Simulation summary

Cd11Hg12BaO24 (space group C2/m)
functional: r2SCAN
net magnetic moment μ: 0.00 μB per atom

chalcopyrite BeSiAs2 (space group I-42d)
functional: HSE06
theoretical Eg (direct): 1.66 eV
theoretical band gap with SOC: 1.56 eV

CdCu2GeSeS3 (space group Cm), interstitial cadmium (Cd_i)
functional: the study of a defect (r2SCAN, against HSE06's band edges)
E_form (mid-gap Fermi level, growth conditions favoring the defect): 3.01 eV
formation energy of the interstitial with the Fermi level at midgap, referenced to the pure element: 1.96 eV

Rh24Co23MoAs24 (space group Pm)
functional: r2SCAN
compression modulus: 195 GPa

In2GeTe4 (space group I-4), treated as non-magnetic
functional: HSEsol
theoretical Eg (direct): 0.87 eV
volumetric mass density: 5.51 g/cm³

GaNiNd (space group Pnma), (101) surface plane
functional: RPBE
remark: relaxed again to a c axis 9% longer than its try's
RPBE adsorption energy of H: -0.57 eV
adsorption energy of CO calculated with the RPBE functional: -1.649 eV
E_ads(H) − E_ads(CO) (RPBE): 1.08 eV

GaNi4Y2Ge3 (space group P4mm)
functional: r2SCAN+rVV10
shear modulus: 54 GPa
Young's modulus: 142 GPa

Sr4TmO10B3 (space group Cm)
functional: HSE06
remark: 4f levels left out
theoretical electronic band gap: 5.88 eV

SnBe2SiAs4 (space group I-4), substitutional palladium on the silicon site (Pd_Si)
functional: r2SCAN, against HSE06's band edges
position of the defect's donor level below E_CBM: 1.09 eV
acceptor CTL w.r.t. VBM: 0.57 eV
min(ET − EV, EC − ET) for the deepest defect level: 0.57 eV
defect emission peak energy: 0.63 eV
classical capture barrier: 0.89 eV

Pd4GeSb (space group Pnma), (111) surface
functional: r2SCAN
electron work function: 4.58 eV

cubic Laves phase Ir2U
functional: r2SCAN
volumetric mass density: 19.38 g/cm³
energy above the convex hull of competing phases: -3 meV per atom
crystal binding energy relative to isolated atoms: 7.25 eV per atom
density of states at the Fermi level: 1.34 per eV per atom
experiment: density 19.62 g/cm³ (MgCu2 type (C15), 293 K, X-ray powder diffraction)

Zn2NBr (space group Pnma)
functional: r2SCAN+rVV10
volume: 17.8 Å³ per atom

NiTc3 (space group P63/mmc)
functional: r2SCAN
volume: 13.2 Å³ per atom

Bi2RhSr (space group Cmcm)
functional: r2SCAN+rVV10
ΔHf: -0.56 eV per atom

BiAsTeSe2 (space group R3m)
functional: optB86b-vdW
interlayer slip barrier per unit area: 3.48 meV Å⁻²
interlayer sliding barrier (at the harder gap if there are two): 3.48 meV Å⁻²

Sr2Zn3Ge (space group Fmmm)
functional: r2SCAN+rVV10
remark: 72% if the elements aren't told apart
largest {hkl} Wulff area fraction: 50 %

Ga3PdLa2 (space group Cm), (20-1) surface plane
functional: RPBE
RPBE adsorption energy of N: -1.05 eV

312 MAX phase SnTi3C2
functional: r2SCAN
volumetric mass density: 5.97 g/cm³
crystal binding energy relative to isolated atoms: 6.32 eV per atom
density of states at the Fermi level: 0.334 per eV per atom
experiment: density 5.95 g/cm³ (theoretical density from lattice parameters)

SnTl2Sb (space group P4mm), (001) surface plane
functional: r2SCAN
γ_surf: 0.16 J/m2

Zr5Ge3C (space group P63/mcm), (11-22) surface plane
functional: r2SCAN
γ_surf: 1.84 J/m2

Ni6MgSi4 (space group P-6m2)
functional: r2SCAN
shear modulus: 56 GPa
Young's modulus: 151 GPa

TiP-type HfAs
functional: r2SCAN
ΔHf: -1.15 eV per atom

Sn3RbAs3 (space group Pnma)
functional: HSE06
ΔHf: -0.28 eV per atom

InMg2AgSe4 (space group Pmn21)
functional: an optimally tuned hybrid with spin-orbit coupling
theoretical electronic band gap: 2.81 eV

ScSi2 (space group Cmcm), (021) surface plane
functional: r2SCAN
electron work function: 4.37 eV

ZnY2S4 (space group Pnma), sulfur vacancy (V_S)
functional: the study of a defect in DD-RSH-CAM (with r2SCAN's lattice and size correction)
DD-RSH-CAM energy separation between the deepest defect level and the nearer of the VBM and CBM: 1.42 eV
anion-vacancy donor transition level below EC calculated with DD-RSH-CAM: 1.42 eV

Ti4ZrPb5O15 (space group Cmm2)
functional: r2SCAN+rVV10
net magnetic moment μ: 0.00 μB per atom

Hf4BN3 (space group Pm-3m)
functional: r2SCAN, for its lowest face
surface energy: 1.68 J/m2
WF: 2.89 eV

ZnDyPO (space group R-3m), (0001) surface plane
functional: r2SCAN
γ_surf: 0.54 J/m2

Nd2BC (space group C2/m), (40-1) surface plane
functional: vdW-DF3-opt2
γ_surf: 1.16 J/m2

VMgO3 (space group Cmcm), ion: Cu, by: interstitial, directions: 1
functional: a search for hops corrected in HSE06 (with a learned potential, which alone relaxed some or all structures)
remark: here with no correction for the supercell's size
Em (Cu_i, lowest-barrier path, HSE06): 0.182 eV

ThSiTe (space group I4/mmm)
functional: r2SCAN+rVV10
volumetric mass density: 8.08 g/cm³
energy above the convex hull of competing phases: 30 meV per atom
crystal binding energy relative to isolated atoms: 5.58 eV per atom
density of states at the Fermi level: 0.20 per eV per atom
experiment: ThSiTe (tetragonal, P4/nmm): density 7.97 g/cm³ (powder, directly measured)